[DFT (r2SCAN)] DyAu2Si2 (space group I4/mmm): wavelength of the reflectance dip = 630 nm, reflectivity at the bottom of the spectral dip = 47 %